Calculated properties

Crystal	Case	Functional	Remark	Result
CHC* → C2* + H* on Co/Si-terminated CoSi(100)	-	harmonic transition-state theory on rev-vdW-DF2	this method missed its lab check on barriers	log10 of the forward rate constant in s⁻¹ at 200 °C 5.3; log10 of the forward rate constant in s⁻¹ at 300 °C 6.6; log10 of the forward rate constant in s⁻¹ at 400 °C 7.5; base-10 logarithm of the per-site reverse rate constant in s⁻¹ at 300 °C and unit coverages 10.1
amorphous SiO2 with 4.1 Si-CH3 per nm²	reaction MoCl5 → MoCl4(CH3)* + Cl* (in which the surface's Si-C bond parts, with what it took from the surface in brackets), 1.45 nm² cell	rev-vdW-DF2//r²SCAN+rVV10	r2SCAN+rVV10 missed its lab check on barriers; may include the release of crowding strain; one patch of a glass that a learned potential made; the slab may have a lower form	barrier height measured from the adsorbed state 2.13 eV; ΔE‡ relative to the separated reactants 1.66 eV
[MoF2(OH)2(H2O)2]− in water	geometry: octahedral, multiplicity: 4	ωB97M-V/SMD//B3LYP-D4 with no outer waters	-	E_HOMO -6.947 eV; lowest unoccupied molecular orbital (LUMO) energy (state may be diffuse) 0.669 eV; implicit-solvent free energy of solvation -447.5 kJ mol⁻¹; dipole moment relative to the centre of mass 16.21 D
amorphous In-Ga-Zn-O (In:Ga:Zn = 4:1:1)	O atom (bonded to 4 In at 2.17 to 2.53 Å), undefected host, quenched structure no. 1	LAK on r²SCAN geometries	such values missed their lab check; a learned potential made the glass	electric quadrupole coupling constant C_Q of the O-17 nucleus 5.16 MHz
gaseous tetrakis(tert-butoxo)zirconium (Zr(OtBu)4)	Zr atom (bonded to 4 O), isolated, in vacuum	RPBE ΔSCF on r²SCAN+rVV10 geometries	its lab check passed, but lacked some of these elements; its calibration, in a metal, may not carry over; less sure for a transition metal in a compound	Zr 3d5/2 XPS binding energy on the vacuum scale with single-line experimental calibration 186.15 eV
reaction Ir(MeCp)(cod)(g) + 4/11 (CH3)3CNH2(g) → Ir(s) + 1.886 cod(g) + 4/11 HCN(g)	cod: 1,5-cyclooctadiene	r²SCAN+rVV10//rev-vdW-DF2	this method missed its lab check, putting depositions too far uphill	reaction energy (electronic) 1.02 eV; reaction free energy ΔG(T = 200 °C, pi = 1 bar for each gas) 0.26 eV; reaction free energy ΔG(T = 300 °C, pi = 1 bar for each gas) 0.10 eV; reaction free energy ΔG(T = 400 °C, pi = 1 bar for each gas) -0.05 eV
amorphous InGaZnO4 generated with a cooling rate of 270 K/ps	In atom (bonded to 5 O; to 6 O without the defect; 3.32 Å from the defect) at interstitial H (charge -1; as H on metal; nearest metals Zn at 1.6 Å, In at 1.8 Å, Zn at 3.0 Å, Ga at 3.2 Å and In at 3.3 Å)	r²SCAN	such values missed their lab check, which had only other elements; a learned potential made the glass; usually not the lowest form at this charge; includes a lasting rearrangement of the glass	indium-115 quadrupolar coupling C_Q 260 MHz; EFG asymmetry parameter η 0.54
gas-phase dissociation tBuOH⁺ → (CH3)2COH + CH3⁺	parent molecule: tert-butanol	ωB97M-V//ωB97X-D3(BJ)	not checked against measurements	E_diss at 0 K 3.75 eV
bare cubic TaN(100), distorted	reaction H2 → H* + H* (with one H going to the surface's N), cell footprint 1.54 nm²	rev-vdW-DF2//r²SCAN+rVV10	r2SCAN+rVV10 missed its lab check on barriers; a structure isn't fully relaxed; its electronic state is in doubt; the ideal slab's distortion is peculiar to this cell	barrier height measured from the adsorbed state 0.63 eV; ΔE‡ relative to the separated reactants 0.55 eV
monoclinic (P21/c) ZrO2 with N on 3.12% of the anion sites and H on 3.12% of the anion sites	Zr32O60N2H2 supercell, zero stress	HSE06	not checked against measurements	calculated energy band gap (counting any defect levels) 4.83 eV
gas-phase reaction GaH2(NiPr2) → GaH2 + NiPr2	-	CCSD(T)//PBE0-D3(BJ)	not checked against measurements	bond strength as the dissociation enthalpy at T = 298 K 343.6 kJ mol⁻¹
gas-phase ligand-exchange reaction HfF4 + Al(C2H5)3 → Hf(C2H5)F3 + Al(C2H5)2F	-	r²SCAN-D4 on a saddle from the learned potential OrbMol-v2	not checked against measurements; DFT didn't confirm this saddle	electronic energy of the transition state for step 1 of 2 on the singlet pathway relative to the separated reactants -96.8 kJ mol⁻¹